C6H6S6 (P21/c), +0.8% uniaxial strain along [010] by r2SCAN+D3(BJ) -> calculated minimum direct energy gap 2.533 eV
Mn2Pd12BiSb (I4/mmm), spins alternating (101) planes by r²SCAN -> electronic density of states near the Fermi level (within about 0.4 eV) 0.638 states/eV per atom, maximum local spin moment 4.235 Bohr magnetons, ΔE vs. FM start 31.90 meV per Mn atom
Rh6PdPt (Cmmm) by MACE-MPA-0 (machine-learned potential) -> cell volume per atom 14.4 Å³ per atom
SnP (R-3m) by LDA -> calculated bandgap energy 0.00 eV